Formula; Space group; System; Functional; Volume [Å³ per atom]
CsNaCl₂; R3̄m; under biaxial strain of -1.5% in the (0001) plane; GGA-PBE; 31.8